DFT results

Compound & Space group & System & Functional & Result \\
\hline
LuBaHO$_2$ & P2$_1$2$_1$2$_1$ & - & DFT-r2SCAN & crystallographic density D$_x$ 7.16 g/cm³; formation energy with respect to competing phases 25 meV atom⁻¹; cohesive energy per atom 5.55 eV per atom \\
VYO$_4$ & I4$_1$/amd & neutral O vacancy defect & r2SCAN+U & change in net magnetic moment per vacancy 2 Bohr magnetons \\